Simulation summary

orthorhombic ScIn2S4 (Imma), gallium replacing indium (4-fold site), 1-in-8 replacement
functional: BEEF-vdW
density of electronic states g(E) within roughly 0.4 eV on either side of the Fermi level: 0.367 states/eV per atom

monoclinic CuIn (C2/m), lead replacing indium (next to 6 Cu and 6 In), 1-in-15 replacement
functional: r2SCAN+SOC
density of electronic states g(E) within roughly 0.4 eV on either side of the Fermi level: 0.255 states/eV per atom